Simulation summary

Compound & Case & Functional & Remark & Mean Cl-Zr ICOHP (added Cl bonded to 2 Zr) [eV] & Mean Cl-Zr bond order ICOBI (added Cl bonded to 2 Zr) \\
\hline
OH-covered m-ZrO₂(001) with 7.5 nm⁻² bridge-bonded OH, after one-for-one Cl-for-OH exchange of 5.6 OH nm⁻² & 1.07 nm² cell & r2SCAN+rVV10 & from a provisional projection & -2.98 & 0.47 \\